DFT results

| crystal | system | method | remark | kinetic isotope effect on the reverse rate, hydrogen over deuterium (at 125 °C) | kinetic isotope effect on the reverse rate, hydrogen over deuterium (at 400 °C) |
|---|---|---|---|---|---|
| Ga DB (As_2O back-bonded) near Al2O3/In0.5Ga0.5As(001) with cation termination | 0.5 Å into the In0.5Ga0.5As from interface 1, the upper cation-terminated (001) face of In0.5Ga0.5As against Al2O3, total charge 0, reaction: Ga-H + H2O → Ga-OH + H2 | r²SCAN + harmonic transition-state theory | one path at one site in one model; the products have a lower arrangement; only H's modes are counted, with one too many at the saddle; no tunnelling; not checked against measurements | 0.9 | 1.0 |